Calculated properties

We ran PBEsol on Bi2GeO5 [Cmc21, No. 36] and found that its static relative permittivity is 31. When AlLa2O6Sc [P-6m2, No. 187] is calculated with r2SCAN+D3(BJ)-ATM, the static relative permittivity is 23.